First-principles data

chalcopyrite CuAlS2 (I-42d), Co substituting for Al, 1 in 8 | r2SCAN+rVV10 | net spin magnetic moment per cell: 2.001 μ_B | highest spin magnetic moment among all atomic sites: 2.160 μ_B